According to DFT-r2SCAN, Sc10Bi5Sb3Te2 (Amm2, no. 38) has a V/N of 26.4 A^3/atom.